ωB97M-V/C-PCM//B3LYP-D4 predicts that the cleavage of the Si–O bond by HF in water for the Si(OH)2F-OSiH3 cluster model of SiO2 (3 additional explicit water molecules, 1 M etchant, associative mechanism) (remark: this method missed its lab check) has a Gibbs energy of the reactant complex relative to the separated reactants (25 °C) of 21.9 kJ/mol, a Gibbs energy of the first transition state relative to the separated reactants (Si-F forms and 2 H transfers, 25 °C) of 51.6 kJ/mol, a Gibbs energy of the first intermediate relative to the separated reactants (adduct, 25 °C) of 36.7 kJ/mol, a Gibbs energy of the second intermediate relative to the separated reactants (adduct, 25 °C) of 34.4 kJ/mol, a Gibbs energy of the third transition state relative to the separated reactants (Si-O breaks, 25 °C) of 40.9 kJ/mol and a Gibbs energy of the product complex relative to the separated reactants (25 °C) of 15.4 kJ/mol. HSE06 on r²SCAN geometries predicts that an O atom (bonded to 2 In and 2 Zn at 1.97 to 2.30 Å) in amorphous oxide of In and Zn in the atomic ratio 1:1 (quenched sample no. 4, free of defects) (remark: such values missed their lab check; a learned potential made the glass) has a quadrupole coupling C_Q of ¹⁷O of 2.19 MHz. r²SCAN+rVV10//rev-vdW-DF2 predicts that the Rh(211) surface step *Rh(acac)2 + *H → *Rh(acac) + *Hacac (Hacac: acetylacetone (enol), acac: acetylacetonate) (remark: this method puts whole depositions too far uphill; the slab's lower magnetic state isn't used) has a reaction energy (each species adsorbed separately) of -0.07 eV. r2SCAN gives Mo on the Al site (Mo_Al) in Mo3Al8 (space group #12) (4i Wyckoff site of Al, closest atom Mo at a distance of 2.55 Å, unit cell with β = 101°) a relaxation volume (220-site supercell) of 3.1 Å³ and a distance from the defect atom to the nearest Mo atom of 2.57 Å. PBEsol ΔSCF on r²SCAN geometries gives a Ga self-interstitial paired with a substitutional P impurity at the N site (Ga_i–P_N) in wurtzite GaN (space group #186) (charge +3, atom: Ga with 3 N at 1.96 to 1.98 Å, 1 P at 2.42 Å and 6 Ga at 2.43 to 2.62 Å, part of the defect) (remark: such values missed their lab check, which had only other elements) a core-level Ga 2p binding-energy shift (relative to the perfect crystal) of 2.50 eV. CCSD(T)//PBE0-D3(BJ) gives the gas-phase reaction Zr(tBu)(OMe)3 → ZrH(OMe)3 + Me2C=CH2 (remark: not checked against measurements) a reaction enthalpy at 298 K of 94.3 kJ/mol. HSE06 predicts that interstitial fluorine in amorphous indium gallium oxide (In:Ga = 1:5) (site occupied as fluoride at defect charge -1, F bound 1.99 Å from Ga and 2.20 Å from In, electron chemical potential at the CBM, ½F2 reference state) (remark: a learned potential made the glass; not checked against measurements; one site in one model) has a formation energy (charge -1) of -3.63 eV. ωB97M-V//ωB97X-D3(BJ) predicts that the gas-phase dissociation Nb(NtBu)(NEt2)3⁺ → Nb(NEt2)3 + NtBu⁺ (rearranged) (remark: not checked against measurements) has a dissociation energy at 0 K of 4.88 eV. transition-state theory on r²SCAN+rVV10 predicts that the reaction C2H2N3* + H* → triazole at a full inhibitor layer of 1,2,4-triazole (bound by triazole + NH2* → C2H2N3* + NH3; 3.4 per nm²) on NH2/NH-terminated amorphous Si3N4 (4.3 NH2/nm², 4.3 NH/nm²) (supercell area of 1.16 nm²) (remark: this method missed its lab check on layers' densities and losses; a higher saddle may lie on the way; its edge-sharing tetrahedra may be unusually reactive; one patch of a glass that a learned potential made; the slab has a lower form) has a Arrhenius activation energy of the forward reaction (250 °C) of 1.67 eV, a log10 of the prefactor of the forward reaction in s⁻¹ (250 °C) of 12.5 and a log10 of the rate constant of the forward reaction in s⁻¹ (250 °C) of -3.6. r²SCAN+rVV10 predicts that a 4-atom Ir cluster on bare W-terminated WC(0001) (unreacted with the surface) (remark: this method missed its lab check; a larger cell may hold a lower, longer shape) has an energy of the heaped or upright form less the flat-lying form of 3.03 eV. scalar-relativistic CCSD(T) gives a two-atom system of uncharged O and Se in free space (ΔE = E_pair − ΣE_atom, lowest electronic state identified) (remark: not checked against measurements) an interaction energy (1 Å apart) of 34.50 eV, an interaction energy (1.1 Å apart) of 16.65 eV, an interaction energy (1.2 Å apart) of 6.370 eV, an interaction energy (1.3 Å apart) of 0.633 eV, an interaction energy (1.4 Å apart) of -2.405 eV and an interaction energy (1.5 Å apart) of -3.847 eV. PBEsol ΔSCF on HSE06 geometries predicts that a Si atom (bonded to 2 O at 1.62 to 1.64 Å and 2 N at 1.72 to 1.74 Å; 1.2 Å into the amorphous SiO2 from the interface) in a stack of nitrided SiO2 film on the Si(001) substrate (remark: atoms' shifts narrowly missed their lab check; one small model of the interface; the frozen core made Si's shifts 12% too large in test molecules; includes this model's interface dipole) has a core-level Si 2p binding-energy shift (relative to the mean line inside the Si) of 2.97 eV, an initial-state part of the Si 2p shift (relative to the mean line inside the Si) of 1.43 eV and a final-state (screening) part of the Si 2p shift (relative to the mean line inside the Si) of 1.54 eV.